orthorhombic LaYRhGa (#38); r²SCAN; σ_abs/V for a small spherical nanoparticle in water at λ = 400–700 nm 18 μm²/μm³; σ_abs/V for a small spherical nanoparticle in water at λ = 700–1350 nm 5.5 μm²/μm³
monoclinic YCu₂Sn₂ (#11); r²SCAN; σ_abs/V for a small spherical nanoparticle in water at λ = 400–700 nm 15 μm²/μm³; σ_abs/V for a small spherical nanoparticle in water at λ = 700–1350 nm 6.1 μm²/μm³
tetragonal FeCoAl₂ (#139); r²SCAN; σ_abs/V for a small spherical nanoparticle in water at λ = 400–700 nm 17 μm²/μm³; σ_abs/V for a small spherical nanoparticle in water at λ = 700–1350 nm 4.5 μm²/μm³
trigonal Ba₃BiTe₂O₉ (#164); r²SCAN; σ_abs/V for a small spherical nanoparticle in water at λ = 400–700 nm 8.6 μm²/μm³; σ_abs/V for a small spherical nanoparticle in water at λ = 700–1350 nm 6.8 μm²/μm³
monoclinic Ag₃Ga₄ (#12); r²SCAN; σ_abs/V for a small spherical nanoparticle in water at λ = 400–700 nm 8.2 μm²/μm³; σ_abs/V for a small spherical nanoparticle in water at λ = 700–1350 nm 2.5 μm²/μm³
Y3Ni4Ge4 (Immm); r²SCAN; σ_abs/V for a small spherical nanoparticle in water at λ = 400–700 nm 13 μm²/μm³; σ_abs/V for a small spherical nanoparticle in water at λ = 700–1350 nm 5.4 μm²/μm³
rhombohedral Sr₂Pd₆GaAs (#166); r²SCAN; σ_abs/V for a small spherical nanoparticle in water at λ = 400–700 nm 20 μm²/μm³; σ_abs/V for a small spherical nanoparticle in water at λ = 700–1350 nm 5.6 μm²/μm³
cubic CaLaMgZn (#216); r²SCAN; σ_abs/V for a small spherical nanoparticle in water at λ = 400–700 nm 28 μm²/μm³; σ_abs/V for a small spherical nanoparticle in water at λ = 700–1350 nm 7.1 μm²/μm³
tetragonal Mn₂Co₂NiPtAl₂ (#115); r²SCAN; σ_abs/V for a small spherical nanoparticle in water at λ = 400–700 nm 12 μm²/μm³; σ_abs/V for a small spherical nanoparticle in water at λ = 700–1350 nm 9.4 μm²/μm³
tetragonal Ti₂TaNi₉ (#123); r²SCAN; σ_abs/V for a small spherical nanoparticle in water at λ = 400–700 nm 6.9 μm²/μm³; σ_abs/V for a small spherical nanoparticle in water at λ = 700–1350 nm 1.7 μm²/μm³
cubic Cr₃Ni (#223); r²SCAN; σ_abs/V for a small spherical nanoparticle in water at λ = 400–700 nm 8.8 μm²/μm³; σ_abs/V for a small spherical nanoparticle in water at λ = 700–1350 nm 3.9 μm²/μm³
tetragonal CsCu₄Se₃ (#123); r²SCAN; σ_abs/V for a small spherical nanoparticle in water at λ = 400–700 nm 5.8 μm²/μm³; σ_abs/V for a small spherical nanoparticle in water at λ = 700–1350 nm 5.8 μm²/μm³
trigonal Hf₃C₂N (#164); r²SCAN; σ_abs/V for a small spherical nanoparticle in water at λ = 400–700 nm 17 μm²/μm³; σ_abs/V for a small spherical nanoparticle in water at λ = 700–1350 nm 14 μm²/μm³
BaSrAuZn (Amm2); r²SCAN; σ_abs/V for a small spherical nanoparticle in water at λ = 400–700 nm 39 μm²/μm³; σ_abs/V for a small spherical nanoparticle in water at λ = 700–1350 nm 6.3 μm²/μm³
orthorhombic PdRuO₄ (#65); r²SCAN; σ_abs/V for a small spherical nanoparticle in water at λ = 400–700 nm 16 μm²/μm³; σ_abs/V for a small spherical nanoparticle in water at λ = 700–1350 nm 5.2 μm²/μm³
monoclinic AuGaCl₅ (#15); r2SCAN+rVV10; σ_abs/V for a small spherical nanoparticle in water at λ = 400–700 nm 4.3 μm²/μm³; σ_abs/V for a small spherical nanoparticle in water at λ = 700–1350 nm 16 μm²/μm³
tetragonal HfZrAl₆ (#107); r²SCAN; σ_abs/V for a small spherical nanoparticle in water at λ = 400–700 nm 11 μm²/μm³; σ_abs/V for a small spherical nanoparticle in water at λ = 700–1350 nm 3.9 μm²/μm³
orthorhombic La₄SeS₃ (#65); r2SCAN+rVV10; σ_abs/V for a small spherical nanoparticle in water at λ = 400–700 nm 44 μm²/μm³; σ_abs/V for a small spherical nanoparticle in water at λ = 700–1350 nm 11 μm²/μm³
orthorhombic LiYbSb (#62); r²SCAN; σ_abs/V for a small spherical nanoparticle in water at λ = 400–700 nm 5.3 μm²/μm³; σ_abs/V for a small spherical nanoparticle in water at λ = 700–1350 nm 4.2 μm²/μm³
monoclinic LaMg₁₁Ni (#12); r²SCAN; σ_abs/V for a small spherical nanoparticle in water at λ = 400–700 nm 14 μm²/μm³; σ_abs/V for a small spherical nanoparticle in water at λ = 700–1350 nm 3.4 μm²/μm³
Ru2Rh2Pt (P-3m1); r²SCAN; σ_abs/V for a small spherical nanoparticle in water at λ = 400–700 nm 6.3 μm²/μm³; σ_abs/V for a small spherical nanoparticle in water at λ = 700–1350 nm 2.0 μm²/μm³
monoclinic VAl₁₃ (#12); r²SCAN; σ_abs/V for a small spherical nanoparticle in water at λ = 400–700 nm 5.8 μm²/μm³; σ_abs/V for a small spherical nanoparticle in water at λ = 700–1350 nm 1.8 μm²/μm³
tetragonal LaY₂Al₂ (#127); r²SCAN; σ_abs/V for a small spherical nanoparticle in water at λ = 400–700 nm 22 μm²/μm³; σ_abs/V for a small spherical nanoparticle in water at λ = 700–1350 nm 6.1 μm²/μm³
tetragonal Sc₂NiAl₄Si₂ (#139); r²SCAN; σ_abs/V for a small spherical nanoparticle in water at λ = 400–700 nm 11 μm²/μm³; σ_abs/V for a small spherical nanoparticle in water at λ = 700–1350 nm 5.3 μm²/μm³